| Crystal | Space group | Case | Method | Result |
|---|---|---|---|---|
| hexagonal Sr₂AgPdAu₈ | P6̄m2, no. 187 | - | GGA-PBEsol | volume 20.3 Å³/atom |
| (101̄0)-oriented hexagonal UIrSn surface | P6̄2m, no. 189 | t_film = 6.3 Å | GGA-PBEsol | magnetic moment 0.72 μB/atom |
| Y3Sc3In2N8 | Pm | Ge substituting for In (site 1 of 2), 1 in 4 | MACE-MPA-0 (machine-learned potential) | substitution energy 0.59 eV |
| ZrO₂ | - | (110) film, approx. thickness 7 Å, Se instead of the outermost O | HSE | electron affinity 4.54 eV |
| (110)-oriented tetragonal ordered PdGe₀.₅Si₀.₅ surface | P4mm, no. 99 | t_film = 19.3 Å | r2SCAN+rVV10 | work function 4.75 eV |
| monoclinic YGaAl₂N₄ | Pm, no. 6 | neutral V(N) (next to 3 Al), 32-atom simulation cell, with respect to the elemental phases | GGA-PBEsol | formation energy 4.52 eV |
| orthorhombic Ba₃Sb₂O | Pbam, no. 55 | Bi(Sb) (site 1 of 2), on 1 of 16 sublattice sites | HISS | theoretical widest gap near the Fermi level 1.156 eV; theoretical gap between filled and empty levels 1.156 eV |
| (001)-oriented Gd2S3-type Y₂O₃ surface | Pnma, no. 62 | t_film = 12.8 Å | HSE | ionization potential 5.08 eV |